Computed values

TiAl3-type Pd3Ta, Re_Pd center (site 1 of 2), 1 in 27; TM; electronic density of states near the Fermi level (within about 0.4 eV) 0.464 states/eV per atom